Computed values

With PET-OMAD-S+D3(BJ) (machine-learned potential), we obtain for Cd2ZnS2Te (P3m1) a formation energy of -0.49 eV per atom.
Calculations on LaTl₅Te₄ (C2/m) with r2SCAN yield a formation energy of -0.73 eV per atom.
With PET-OMAD-S (machine-learned potential), we obtain for Ba₂SnTe₃ (C2/c) a formation energy of -1.22 eV per atom.
Experimentally, Ir2S3 (Pbcn) has a formation enthalpy of -244.5 kJ/mol (298 K). With PET-OMAD-S+D3(BJ) (machine-learned potential), we obtain for Ir₂S₃ (iridium sesquisulfide) (Pbcn) a formation energy of -0.59 eV per atom.
In experiments on Ag3Sn (Pmmn), the formation enthalpy is -16.8 kJ/mol (298 K). Calculations on Ag3Sn (I4/mmm) with MS0 (remark: doubtful: it includes the strain energy of another functional's geometry) yield a formation energy of -0.04 eV per atom.
With LDA, we obtain for InFeIr₂O₇ (Imma) (remark: not the ground state; doubtful: it includes the strain energy of another functional's geometry) a formation energy of -1.30 eV per atom.
With PBEsol, we obtain for RbZnI₃ (C2/m) a formation energy of -1.13 eV per atom.
Calculations on MgPd₅Ag₄ (P4/mmm) with vdW-DF-C09 (remark: doubtful: it includes the strain energy of another functional's geometry) yield a formation energy of -0.17 eV per atom.
Calculations on ordered ZnSe₀.₄Te₀.₆ (Imm2) with LDA (remark: doubtful: it includes the strain energy of another functional's geometry) yield a formation energy of -0.36 eV per atom.
With PET-OMat-S (machine-learned potential), we obtain for Na₂LaYTe₄ (P2/m) a formation energy of -1.37 eV per atom.
With LDA, we obtain for Ca₆Cu₂N₄SO (I4/mmm) (remark: doubtful: it includes the strain energy of another functional's geometry) a formation energy of -1.30 eV per atom.
With PET-MAD-S 1.6 (machine-learned potential), we obtain for Cu₂P (P4/nmm) a formation energy of -0.02 eV per atom.